Calculated properties

Crystal & Symmetry & Functional & Average DOS within approximately ±0.2 eV of the Fermi level [states/eV per atom] \\
\hline
Hf1 Pt1 Te4 & P2/m, no. 10 & DFT (PBEsol) & 0.405 \\